DFT results

formula	symmetry	case	theory	remark	result	measured
GeV7	#200	-	hybrid DFT (HSE06)	-	calculated energy gap 0.00 eV	-
N	#63	-	HSE06+D3	-	cell parameter a 4.660 angstrom; b lattice parameter 6.186 angstrom; cell length c 5.905 angstrom; density ρ 1.093 g/cc; mean distance to the closest neighbouring atom 1.102 angstrom; distance from nitrogen to the closest atom in its first coordination shell 1.102 angstrom	N (solid): density = 1.03 g/cm³ (solidified gas)
OPdS2Sr	#63	-	hybrid DFT (HSE06)	-	density of states within about 0.2 eV of the Fermi energy 0.308 states/eV per atom	-
Ag12In3Bi	Im-3m	-2.4% uniaxial strain along [001]	PET-OMAD-S (machine-learned potential)	-	strain energy 0.994 meV/atom; uniaxial stress (+ tensile, − compressive) -0.651 GPa	-
Co3Fe2In	#12	-	DFT (LDA)	-	density of states within about 0.2 eV of the Fermi energy 0.905 states/eV per atom; electron spin polarization in an energy window around E_F -54.15 %; maximum site-projected spin moment 2.512 μ_B	-
Ge3Si4Sn	#38	at 1 GPa	hybrid DFT (HSE06)	-	calculated smallest direct gap 0.719 eV	-
2H-S2W	-	-	rev-vdW-DF2	-	compression modulus 60 GPa	bulk modulus = 61 GPa
Co2Ge4Ni2Ti3Zr	#6	-	DFT (PBEsol)	-	atomic volume 13.9 A^3/atom	-
Ca2CoNPt	#123	-	PET-OMat-S (machine-learned potential)	without LO-TO splitting	highest optical phonon frequency at Γ 885 cm^-1	-
Au3Ti4	#139	-	DFT (r2SCAN)	-	density ρ 10.99 g/cc; mean distance to the closest neighbouring atom 2.755 angstrom; cell parameter a 3.266 angstrom; cell length c 22.15 angstrom; mean bond length between the Au site and its 12 nearest neighbours 2.943 angstrom	-
Cl4Cs2I2Ta	#139	-	DFT (PBEsol)	-	E_f -1.52 eV per atom	-
AlAsIn4P4	#160	-	PET-OMAD-S+D3(BJ) (machine-learned potential)	without LO-TO splitting	highest optical phonon frequency at Γ 439 cm^-1	-
C6HCl2N3O6	#5	at 1.5 GPa	DFT (r2SCAN)	doubtful	hole effective mass (harmonic mean over directions) 4.400 m0	-
AlGaTe2	#8	+3% biaxial strain in the (001) plane, other dimensions held	TM	doubtful	electron band mass 0.14 m0	-
TlY3	#221	-1.5% biaxial strain in the (111) plane	DFT (LDA)	without LO-TO splitting	highest optical phonon frequency at Γ 187 cm^-1	-
In5Te6	#12	-4.5% biaxial strain in the (010) plane	hybrid DFT (HSE06)	-	density of states within about 0.4 eV of the Fermi energy 0.249 states/eV per atom; strain energy 27.19 meV/atom; average in-plane stress (tensile positive) -3.414 GPa	-